Computed values

## AgInSeTe in #160, (11-20) surface, film thickness 8.9 Å
BEEF-vdW results
electron affinity: 5.0 eV

## BiTaO4 in Cm, (010) surface, 3.9 Å film
GGA-PBEsol results
electron affinity: 3.5 eV